Calculations on ordered Cd0.25Zn0.75O [P-4m2, #115] (uniaxially strained by +1% along [001]) with HSE06 hybrid DFT yield a mean transverse strain ε_trans of -0.433 %. With SCAN+rVV10, we obtain for BeZnPbTe3 [Cc] (on the lattice of BeZnCdTe3) a calculated min. direct gap of 1.166 eV.